| Crystal | Space group | Case | Functional | Remark | Result |
|---|---|---|---|---|---|
| HoAuPb(1 1 0) slab | F4̄3m, cubic | t_film = 4.8 Å | r2SCAN | - | density of states within about 0.2 eV of the Fermi energy 1.490 states/eV per atom; spin polarization near the Fermi level -67.83 %; largest atomic spin magnetic moment 3.589 μB |
| Nb₃PdS₆(112̄0) slab | R3̄, rhombohedral | t_film = 11.6 Å | PBEsol | - | γ_surf 0.54 J m-2 |
| MgZn4S3Te2 | Cm | neutral Te vacancy (next to 1 Mg and 3 Zn), 30-atom cell | r2SCAN | - | mean outward displacement of first-shell atoms from the defect site -0.405 angstrom; max. displacement of host atoms 0.634 angstrom |
| LiTi3O6 | R3 | neutral Ti-on-Li antisite, 40-atom cell, from the pure elements | LDA | doubtful: it includes the strain energy of another functional's geometry | energy of formation -0.78 eV |
| PtNiAl3 | P3m1 | (11-20) surface, 8.2 Å film | r²SCAN+rVV10 | doubtful: it includes the strain energy of another functional's geometry | γ_surf 1.89 J m-2 |
| Ag₂CrGaF₈(0 1 0) slab | Cmmm, orthorhombic | t_film = 3.8 Å | LDA | - | E_vac − E_VBM 6.41 eV |
| Si₂C(1 1 0) slab | I4₁/amd, tetragonal | t_film = 8.0 Å | r2SCAN | doubtful: the reference from which the result counts may be unsound | γ_surf 2.00 J m-2 |
| HfW₃N₂ | P4mm, tetragonal | fluorine substitutional on nitrogen (F_N) (next to 4 Hf and 2 W), substituted fraction x = 1/8 | AM05 | - | density of states within about 0.4 eV of the Fermi energy 0.404 states/eV per atom |
| double perovskite Ba₂LiOsO₆ | - | neutral barium vacancy (V_Ba), 40-atom host supercell, chemical potentials taken from the elemental phases | r2SCAN | doubtful: two programs disagree under PBEsol | energy of formation 7.15 eV |
| CsGaBr₄ | Pnma, orthorhombic | neutral bromine vacancy (V_Br) (site 1 of 3), 24-atom host supercell, chemical potentials taken from the elemental phases | r2SCAN | doubtful: it includes the strain energy of another functional's geometry | energy of formation 2.79 eV |
| Mg₂Pt₉Ga | P4/mmm, tetragonal | neutral platinum vacancy (V_Pt) (site 1 of 4), simulation box of 24 atoms | PBEsol | - | density of states within about 0.4 eV of the Fermi energy 0.746 states/eV per atom |
| TaPt₉Cu₂ | P4/mmm, tetragonal | neutral platinum vacancy (V_Pt) (site 1 of 4), 24-atom host supercell, chemical potentials taken from the elemental phases | r2SCAN | - | energy of formation 1.51 eV |